Computed values

Nb2Pd (space group I4/mcm, tetragonal), under biaxial strain of -2.4% in the (001) plane / r2SCAN (remark: without LO-TO splitting) / highest-frequency Γ mode without LO–TO splitting 287 cm⁻¹
TbRu2B2 (space group I4/mmm, tetragonal), under uniaxial strain of -1.5% in the [110] direction, other dimensions fixed / PBEsol (remark: without LO-TO splitting) / highest-frequency Γ mode without LO–TO splitting 563 cm⁻¹
NbCu2 (space group Immm, orthorhombic), using the NbPd2 cell parameters / PBEsol (remark: without LO-TO splitting) / highest-frequency Γ mode without LO–TO splitting 176 cm⁻¹
TaCo2In (space group Fm-3m, cubic) / HSE06 (remark: without LO-TO splitting) / highest-frequency Γ mode without LO–TO splitting 213 cm⁻¹